DFT results

Crystal, Symmetry, System, Method, Remark, Result
monoclinic Cd3Zn2S3Se2, Cm, "Bi_S center (next to 1 Cd and 3 Zn), 1 in 9", GGA-PBEsol, "doubtful: the moment doesn't fit the electron count, so bands are partly filled on this k-mesh", total spin magnetic moment of the cell 0.886 Bohr magnetons; largest local spin magnetic moment μ_spin 0.235 Bohr magnetons
monoclinic PTO, Pm, "Ga_Pb center, 1 in 6", LDA, doubtful, total spin magnetic moment of the cell 1 Bohr magnetons
tetragonal Rb3TaO8, I-42m, "F_O center (site 1 of 2), 1 in 16", GGA-PBE, -, total spin magnetic moment of the cell 1 Bohr magnetons; largest local spin magnetic moment μ_spin 0.195 Bohr magnetons
Ba2ZnN2, Immm, "C substituting for N, under -1% of biaxial strain in the (100) plane, 10% C", PBE+D3, -, total spin magnetic moment of the cell 1 Bohr magnetons; largest local spin magnetic moment μ_spin 0.494 Bohr magnetons
tetragonal tin diselenide, I-42d, "As_Se center, 1 in 20", GGA-PBE, -, total spin magnetic moment of the cell 1 Bohr magnetons; largest local spin magnetic moment μ_spin 0.401 Bohr magnetons
Ge3Si3N8, Cc, "Al substituting for Ge (site 1 of 3), 1 in 6", GGA-PBE, doubtful, total spin magnetic moment of the cell 0.500 Bohr magnetons; largest local spin magnetic moment μ_spin 0.073 Bohr magnetons
tetragonal Sc3InN4, P4/mmm, "Zn_In center, 1 in 4", r2SCAN+D3(BJ)-ATM, doubtful, total spin magnetic moment of the cell 0.443 Bohr magnetons; largest local spin magnetic moment μ_spin 0.071 Bohr magnetons
BaSrHf2O6, Imm2, "F substituting for O (site 2 of 3), 16.7% F", vdW-DF-C09, doubtful, total spin magnetic moment of the cell 0.042 Bohr magnetons; largest local spin magnetic moment μ_spin 0.016 Bohr magnetons
Al8Se7S, P3m1, "Cl substituting for Se (site 4 of 7), 1 in 28", PBE+D3, "doubtful: the moment doesn't fit the electron count, so bands are partly filled on this k-mesh", total spin magnetic moment of the cell 0.778 Bohr magnetons; largest local spin magnetic moment μ_spin 0.130 Bohr magnetons
hexagonal NaSnSb, P63mc, "Se_Sb center, 1 in 8", r²SCAN, doubtful, total spin magnetic moment of the cell 0.111 Bohr magnetons; largest local spin magnetic moment μ_spin 0.012 Bohr magnetons
Hf3Si3N8, R3, "neutral Si vacancy, 28-atom cell", GGA-PBEsol, -, total spin magnetic moment of the cell 2 Bohr magnetons; largest local spin magnetic moment μ_spin 0.390 Bohr magnetons
monoclinic Al3SbP2, Cc, "neutral V_Sb center, 36-atom cell", GGA-PBE, doubtful, total spin magnetic moment of the cell 0.332 Bohr magnetons; largest local spin magnetic moment μ_spin 0.034 Bohr magnetons